r²SCAN+rVV10 gives orthorhombic C2Li2 [Immm] a magnetic moment of 0.0 μB per atom.
HSE06 gives orthorhombic Ba2BiInSe5 [Cmc21] a theoretical band gap Eg of 1.8 eV. As measured, Ba2BiInSe5 (Cmc21) has an optical gap of 1.4 eV (powder, 298 K, diffuse reflectance).
r²SCANh gives Sc4ZrN4 [R-3m] a volume of 13 Å³ per atom.
r²SCAN+rVV10 gives trigonal O14Ru3Sr6 [P3] an elongation of the equilibrium crystal shape of 1, an equilibrium crystal shape (ECS) flatness of 1, a fractional area of the dominant set of symmetry-equivalent faces on the Wulff polyhedron of 52 %, an area-averaged γ of the equilibrium crystal shape (ECS) of 0.70 J/m², a formation energy of a 5 nm nanoparticle of -2.124 eV per atom and a sphericity of the Wulff shape of 0.92.